Computed values

compound & system & theory & result \\
\hline
second transition state in the aqueous cleavage of the Ge-Ge bond of Ge(GeH3)(OH)F-GeH3 (a cluster model of germanium) by water & 3 further explicit waters, in pure water, associative path; at this point: Ge-Ge breaks & ωB97M-V/SMD//B3LYP-D4 & Ge-Ge Wiberg bond order (bond to the leaving group) 0.07; intrinsic atomic orbital charge on the central Ge 1.37 e; intrinsic atomic orbital charge on the leaving Ge -0.38 e \\
first intermediate in the aqueous cleavage of the Ge-Ge bond of Ge(GeH3)(OH)2-GeH3 (a cluster model of germanium) by HF2⁻ & 4 further explicit waters, etchant at 1 mol/L, associative path; at this point: adduct & ωB97M-V/SMD//B3LYP-D4 & Ge-Ge Wiberg bond order (bond to the leaving group) 0.94; intrinsic atomic orbital charge on the central Ge 0.93 e; intrinsic atomic orbital charge on the leaving Ge 0.26 e; Ge-F Wiberg bond order (new bond) 0.30 \\